| Formula | Space group | System | Theory | Remark | Result |
|---|---|---|---|---|---|
| ScAuGe | P6$_3$mc, No. 186 | 10 GPa | DFT (PBEsol) | doubtful | N(E) within ~0.2 eV of E$_F$ 0.200 states/eV per atom; orientationally averaged ρλ figure of merit 52.76 10⁻¹⁶ Ω m²; c-axis resistivity–mean free path product 48.49 10⁻¹⁶ Ω m² |
| TiNbMo$_2$ | P2/m, No. 10 | - | DFT (r2SCAN) | - | N(E) within ~0.2 eV of E$_F$ 1.094 states/eV per atom; mean Fermi velocity ⟨v$_F$⟩ 4.033 10⁵ m/s; Hill-averaged shear modulus G$_H$ 58.15 GPa; Hill-averaged Young's modulus 159.1 GPa; Drude ħω_p (rms average over x, y and z) 6.556 eV; orientationally averaged ρλ figure of merit 6.247 10⁻¹⁶ Ω m² |
| NbAlN$_2$ | P3m1, No. 156 | lattice fixed to that of WAlN$_2$ | DFT (PBE) | - | N(E) within ~0.2 eV of E$_F$ 0.508 states/eV per atom; mean Fermi velocity ⟨v$_F$⟩ 2.387 10⁵ m/s |
| B32 LiAl | - | uniaxial [111] strain of -1.5% | DFT (r2SCAN) | - | N(E) within ~0.2 eV of E$_F$ 0.133 states/eV per atom; Drude ħω_p (rms average over x, y and z) 2.591 eV; c-axis Drude plasma frequency 2.318 eV; orientationally averaged ρλ figure of merit 43.95 10⁻¹⁶ Ω m²; in-plane ρλ product 38.66 10⁻¹⁶ Ω m²; c-axis resistivity–mean free path product 60.49 10⁻¹⁶ Ω m² |
| TiHfC$_2$ | P4/mmm, No. 123 | - | DFT (r2SCAN) | - | N(E) within ~0.2 eV of E$_F$ 0.128 states/eV per atom; Hill-averaged shear modulus G$_H$ 188.9 GPa; Hill-averaged Young's modulus 451.8 GPa; elastic constant C$_{11}$ 498.0 GPa; elastic constant C$_{12}$ 130.3 GPa; elastic constant C$_{13}$ 111.8 GPa |
| Pd | Fm-3m | at 6 GPa | PBEsol+SOC | - | N(E) within ~0.2 eV of E$_F$ 1.995 states/eV per atom; mean Fermi velocity ⟨v$_F$⟩ 3.023 10⁵ m/s |
| WMoC | P3m1, No. 156 | lattice fixed to that of HfMoC | DFT (PBEsol) | - | N(E) within ~0.2 eV of E$_F$ 0.600 states/eV per atom; mean Fermi velocity ⟨v$_F$⟩ 5.533 10⁵ m/s; Drude ħω_p (rms average over x, y and z) 6.150 eV; intraband plasma energy for polarisation parallel to the basal plane 5.761 eV; c-axis Drude plasma frequency 6.863 eV; orientationally averaged ρλ figure of merit 8.081 10⁻¹⁶ Ω m² |
| AgCuPt | F$\bar{4}$3m, No. 216 | - | revPBE | - | N(E) within ~0.2 eV of E$_F$ 0.350 states/eV per atom |
| B11 ZrAg | P4/nmm | +3.6% uniaxial strain along [110], other dimensions held | rVV10 | - | N(E) within ~0.2 eV of E$_F$ 0.610 states/eV per atom; mean Fermi velocity ⟨v$_F$⟩ 4.389 10⁵ m/s; strain energy E$_s$ 13.88 meV/atom; uniaxial stress (tension positive) 5.817 GPa |
| ZnCu$_2$Ge | Fm$\bar{3}$m, No. 225 | - | AM05 | - | N(E) within ~0.2 eV of E$_F$ 0.307 states/eV per atom; mean Fermi velocity ⟨v$_F$⟩ 8.654 10⁵ m/s |
| LaZn | Pm$\bar{3}$m, No. 221 | - | revPBE | - | N(E) within ~0.2 eV of E$_F$ 1.047 states/eV per atom; mean Fermi velocity ⟨v$_F$⟩ 3.992 10⁵ m/s |
| AuIn2 | Fm-3m | +1.6% biaxial strain in the (001) plane, other dimensions held | DFT (LDA) | - | N(E) within ~0.2 eV of E$_F$ 0.341 states/eV per atom; mean Fermi velocity ⟨v$_F$⟩ 11.69 10⁵ m/s |
| NbRuGa$_2$ | I$\bar{4}$m2, No. 119 | - | DFT (PBE) | - | N(E) within ~0.2 eV of E$_F$ 0.523 states/eV per atom; mean Fermi velocity ⟨v$_F$⟩ 3.908 10⁵ m/s |
| W$_2$Nb | P$\bar{3}$m1, No. 164 | - | DFT (PBE) | - | N(E) within ~0.2 eV of E$_F$ 0.442 states/eV per atom; mean Fermi velocity ⟨v$_F$⟩ 8.041 10⁵ m/s |
| fcc La | Fm$\bar{3}$m, No. 225 | (001) biaxial strain, ε = -1% | DFT (PBE) | - | N(E) within ~0.2 eV of E$_F$ 1.927 states/eV per atom; mean Fermi velocity ⟨v$_F$⟩ 4.120 10⁵ m/s; Drude ħω_p (rms average over x, y and z) 5.405 eV; intraband plasma energy for polarisation parallel to the basal plane 5.393 eV; c-axis Drude plasma frequency 5.430 eV; orientationally averaged ρλ figure of merit 7.723 10⁻¹⁶ Ω m² |
| Au | - | 4.5 GPa | PBE+SOC | - | N(E) within ~0.2 eV of E$_F$ 0.290 states/eV per atom; mean Fermi velocity ⟨v$_F$⟩ 13.14 10⁵ m/s |
| delta-AuSn | P63/mmc | +0.8% biaxial strain in the (11-20) plane | DFT (r2SCAN) | - | N(E) within ~0.2 eV of E$_F$ 0.320 states/eV per atom; mean Fermi velocity ⟨v$_F$⟩ 11.88 10⁵ m/s; Drude ħω_p (rms average over x, y and z) 7.397 eV; orientationally averaged ρλ figure of merit 11.25 10⁻¹⁶ Ω m²; strain energy E$_s$ 1.028 meV/atom; mean in-plane stress σ$_∥$ (positive = tensile) 0.816 GPa |
| rutile IrO$_2$ | - | - | SCAN | - | N(E) within ~0.2 eV of E$_F$ 0.473 states/eV per atom |
| Cu3Au-type PtCu$_3$ | - | - | vdW-DF-cx | doubtful | N(E) within ~0.2 eV of E$_F$ 0.429 states/eV per atom; mean Fermi velocity ⟨v$_F$⟩ 5.524 10⁵ m/s |
| antifluorite Mg$_2$Sn | - | 1 GPa | DFT (PBE) | doubtful | N(E) within ~0.2 eV of E$_F$ 0.075 states/eV per atom |
| AuCu3-type YSn3 | Pm-3m | - | DFT (PBE) | doubtful | N(E) within ~0.2 eV of E$_F$ 0.510 states/eV per atom |
| Ti$_2$NbCN$_2$ | I4mm, No. 107 | lattice fixed to that of Hf$_2$NbCN$_2$ | AM05 | - | N(E) within ~0.2 eV of E$_F$ 0.377 states/eV per atom |
| Ta2MoCN2 | Amm2 | - | DFT (PBEsol) | - | N(E) within ~0.2 eV of E$_F$ 0.177 states/eV per atom; Hill-averaged shear modulus G$_H$ 185.7 GPa; Hill-averaged Young's modulus 467.9 GPa; Drude ħω_p (rms average over x, y and z) 3.594 eV; orientationally averaged ρλ figure of merit 21.83 10⁻¹⁶ Ω m²; Poisson's ratio (Hill) 0.260 |
| AlCu$_3$ | Pmmm, No. 47 | lattice fixed to that of NiCu$_3$ | DFT (r2SCAN) | - | N(E) within ~0.2 eV of E$_F$ 0.266 states/eV per atom; Drude ħω_p (rms average over x, y and z) 8.909 eV; orientationally averaged ρλ figure of merit 7.138 10⁻¹⁶ Ω m² |